{"formula": "Mg at the Σ11 (332)[1-10] symmetric tilt grain boundary in fcc Al", "case": "boundary loaded with 0.89 solute atoms per nm²", "xc": "DFT-PBEsol", "remark": "the same calculation in r2SCAN missed its lab check", "lowest segregation energy E_seg,min with respect to the most stable solute site in bulk Al (negative if bound) [eV]": -0.23}